Computed values

## Na3Ac3US8 in R-3m
HSE results
calculated lowest direct bandgap: 2.71 eV